Calculated properties

When ordered In0.25Al0.75As0.25Sb0.75 (R3m, no. 160) is calculated with DFT (PBE), the formation energy is -0.18 eV/atom.
We ran TPSS on ZrAl2PbO6 (R32, no. 155) and found that its formation energy is -2.68 eV/atom.
We ran DFT (PBE) on Sn2SrPbO6 (Fm-3m, no. 225) and found that its formation energy is -1.75 eV/atom.
We ran PW91 on Ag2La (P6/mmm, no. 191) and found that its formation energy is -0.32 eV/atom.
When HfSn2GeAs4 (Cm, no. 8) is calculated with r2SCAN meta-GGA, the formation energy is -0.06 eV/atom.
When TaHf3 (Pmm2, no. 25) is calculated with DFT (PBE) (remark: doubtful: it includes the strain energy of another functional's geometry), the formation energy is 0.15 eV/atom.
When SnZrPb2O6 (Pmm2, no. 25) is calculated with DFT (PBE) (remark: doubtful: it includes the strain energy of another functional's geometry), the formation energy is -1.85 eV/atom.
We ran PET-MAD-S 1.6 (machine-learned potential) on PbCd3Se2Te2 (R3m) and found that its formation energy is -0.54 eV/atom.
We ran revTPSS on NiPtCo2 (Pmmm, no. 47) (remark: doubtful: it includes the strain energy of another functional's geometry) and found that its formation energy is -0.03 eV/atom.
We ran DFT (PBEsol) on TaVN2 (P4/mmm) (remark: not the ground state; doubtful) and found that its formation energy is -1.10 eV/atom.
When Ni2FeMn (P4mm, no. 99) is calculated with MACE-MPA-0 (machine-learned potential), the formation energy is 0.00 eV/atom.
We ran DFT (PBEsol) on AlGaInAs3 (Fdd2, no. 43) and found that its formation energy is -0.30 eV/atom.
When GaRuZrMg (F-43m, no. 216) is calculated with SevenNet-l3i5 (machine-learned potential), the formation energy is -0.33 eV/atom.
We ran MACE-MPA-0 (machine-learned potential) on NiPtCo2Si4 (Pm, no. 6) and found that its formation energy is -0.57 eV/atom.
When Ga3Fe2Ho (Cmcm, no. 63) is calculated with DFT (PBE), the formation energy is -0.33 eV/atom.
We ran DFT (PBE) on ScLaO3 (P3m1, no. 156) (remark: doubtful: it includes the strain energy of another functional's geometry) and found that its formation energy is -3.40 eV/atom.
We ran DFT (PBEsol) on NiFe2B3 (Cmcm, no. 63) (remark: doubtful: it includes the strain energy of another functional's geometry) and found that its formation energy is -0.41 eV/atom.
We ran PET-MAD-S 1.6 (machine-learned potential) on TlAgKCsCl6 (P4/nmm, no. 129) and found that its formation energy is -1.46 eV/atom.
When ordered CdSe0.8Te0.2 (I-4m2, no. 119) is calculated with PET-OMat-S (machine-learned potential), the formation energy is -0.59 eV/atom.
We ran DFT (PBEsol) on In2Ga2As3P (P3m1) and found that its formation energy is -0.23 eV/atom.
When Al3CuNiPt (P4mm, no. 99) is calculated with r2SCAN meta-GGA (remark: doubtful: it includes the strain energy of another functional's geometry), the formation energy is -0.63 eV/atom.
We ran PET-OMAD-S (machine-learned potential) on ordered In0.6Ga0.4As0.4Sb0.6 (R3m, no. 160) and found that its formation energy is -0.08 eV/atom.
When Al3Cu2Ir (Fmm2, no. 42) is calculated with SevenNet-l3i5 (machine-learned potential) (remark: doubtful: it relaxed to a cell whose proportions differ from the given one's by over 8%), the formation energy is -0.34 eV/atom.
We ran PET-OMat-S (machine-learned potential) on In2Ga3As5 (R3m) and found that its formation energy is -0.27 eV/atom.